Simulation summary

When Fe7Ga2Y3 (#166) is calculated with r2SCAN, the elastic constant (C11) is 182 GPa, the elastic constant (C12) is 51.1 GPa, the elastic constant (C13) is 53.1 GPa, the elastic constant (C33) is 207 GPa, the elastic constant (C44) is 64.2 GPa and the elastic constant (C14) is 6.3 GPa. When Nb12AlSn3 (Pmmm) is calculated with r2SCAN, the elastic constant (C11) is 241 GPa, the elastic constant (C12) is 139 GPa, the elastic constant (C13) is 131 GPa, the elastic constant (C22) is 249 GPa, the elastic constant (C23) is 126 GPa and the elastic constant (C33) is 244 GPa. We ran r2SCAN on CaLaNO (#123) and found that its elastic constant (C11) is 213 GPa, its elastic constant (C12) is 74.1 GPa, its elastic constant (C13) is 71.2 GPa, its elastic constant (C33) is 234 GPa, its elastic constant (C44) is 75.3 GPa and its elastic constant (C66) is 63.5 GPa. We ran r2SCAN on Hf5In (#65) and found that its elastic constant (C11) is 144 GPa, its elastic constant (C12) is 88.6 GPa, its elastic constant (C13) is 84.6 GPa, its elastic constant (C22) is 132 GPa, its elastic constant (C23) is 98.6 GPa and its elastic constant (C33) is 135 GPa. We ran r2SCAN on Pd13Te2 (#2) and found that its elastic constant (C11) is 189 GPa, its elastic constant (C12) is 152 GPa, its elastic constant (C13) is 128 GPa, its elastic constant (C22) is 193 GPa, its elastic constant (C23) is 144 GPa and its elastic constant (C33) is 206 GPa. When O9RuSe3 (#9) is calculated with r2SCAN, the elastic constant (C44) is 33.5 GPa, the elastic constant (C55) is 36.0 GPa, the elastic constant (C66) is 17.8 GPa, the elastic constant (C15) is 1.2 GPa, the elastic constant (C25) is -7.5 GPa and the elastic constant (C35) is -0.8 GPa. We ran r2SCAN on Ir2MgZn6 (#166) and found that its elastic constant (C11) is 252 GPa, its elastic constant (C12) is 125 GPa, its elastic constant (C13) is 72.4 GPa, its elastic constant (C33) is 288 GPa, its elastic constant (C44) is 50.4 GPa and its elastic constant (C14) is -2.9 GPa. We ran r²SCAN+rVV10 on Ga2SSeTe (#9) and found that its elastic constant (C44) is 21.7 GPa, its elastic constant (C55) is 20.8 GPa, its elastic constant (C66) is 15.3 GPa, its elastic constant (C15) is -0.6 GPa, its elastic constant (C25) is -0.3 GPa and its elastic constant (C35) is 0.8 GPa. When Al4SnTe7 (Pmn21) is calculated with r²SCAN+rVV10, the elastic constant (C11) is 42.8 GPa, the elastic constant (C12) is 14.9 GPa, the elastic constant (C13) is 6.8 GPa, the elastic constant (C22) is 41.2 GPa, the elastic constant (C23) is 4.5 GPa and the elastic constant (C33) is 56.6 GPa. We ran r2SCAN on Al2Mn2V3 (#166) and found that its elastic constant (C11) is 258 GPa, its elastic constant (C12) is 50.1 GPa, its elastic constant (C13) is 37.0 GPa, its elastic constant (C33) is 273 GPa, its elastic constant (C44) is 84.7 GPa and its elastic constant (C14) is 24.0 GPa. When Y6SnP2Se3 (C2/m) is calculated with r2SCAN, the elastic constant (C46) is -9.1 GPa. When NRuV2 (#194) is calculated with r2SCAN, the elastic constant (C11) is 516 GPa, the elastic constant (C12) is 159 GPa, the elastic constant (C13) is 177 GPa, the elastic constant (C33) is 547 GPa and the elastic constant (C44) is 103 GPa.